DFT results

Sb₃Te₂(101̄1) surface (No. 166), film 10.9 angstroms in thickness by DFT-LDA (remark: doubtful: it includes the strain energy of another functional's geometry) -> surface energy γ 0.5 J m-2
ScSbSe (P4/nmm), (110) surface, 10.7 Å film by PET-OMat-S (machine-learned potential) -> surface energy γ 0.4 J m-2
silver aluminium oxide(1 1 0) surface (No. 122), film 7.0 angstroms in thickness by r2SCAN+D3(BJ) (remark: doubtful: it includes the strain energy of another functional's geometry) -> surface energy γ 1.7 J m-2
Nb6WPt (I4/mmm), (100) surface, 4.6 Å film by HSE (remark: doubtful: it includes the strain energy of another functional's geometry) -> surface energy γ 2.5 J m-2